DFT results

AlFeLa2Se6 [Fm-3m] by DFT-PBEsol -> density of electronic states g(E) within roughly 0.2 eV on either side of the Fermi level 0.652 states/eV per atom, spin polarization P close to the Fermi level -67.86 %